Computed values

We ran transition-state theory on rev-vdW-DF2//r²SCAN+rVV10 (no better than guessing on published processes) on the initial uptake of RuO4 after the inhibitor 2,2,6,6-tetramethyl-3,5-heptanedione (enol) (100 Pa; a layer with a one-molecule gap in each cell wherever it stays) on clean Ru(0001) vs. SiOCH modelled as methylated a-SiO₂ with 2.8 Si-CH₃/nm² and 1.4 OH/nm² (precursor at 10 Pa) (remark: this method missed its lab check on sticking probabilities; first steps on ideal surfaces, not a film's selectivity; one patch of a glass that a learned potential made; the slab may have a lower form; this approach missed its lab check on selectivity; uptake on Ru(0001) is rough; uptake on SiOCH may be too low) and found that its log10(R_Ru(0001)/R_SiOCH) for uptake at 150 °C is 13.8, its log10(R_Ru(0001)/R_SiOCH) for uptake at 250 °C is 11.9 and its log10(R_Ru(0001)/R_SiOCH) for uptake at 350 °C is 10.6.